Calculated properties

Crystal & Symmetry & Theory & Theoretical band gap E$_g$ [eV] \\
\hline
hexagonal Ca$_4$OCl$_6$ & P6$_3$mc & DD-r2SCANH & 8.57 \\